Calculated properties

BiNiSc2O6 (space group R3) by r2SCAN+U → basal-plane hole effective mass 14 m_0, effective mass of holes in the c direction 14 m_0
C3Cl3CsO3Os (space group P2_1/c) by r²SCAN → a-axis hole effective mass 19 m_0, m_h* (∥ b) 26 m_0, effective mass of holes in the c direction 38 m_0
Na2RuO3 (space group C2/m) by r²SCAN → a-axis hole effective mass 3.2 m_0, m_h* (∥ b) 35 m_0
Cr3O8Sr2 (space group P-1) by r2SCAN+U → m_h* (5° from b) 2.1 m_0, hole effective mass at 19° from [101] 3.5 m_0, hole mass 24° off the ab-plane normal 4.8 m_0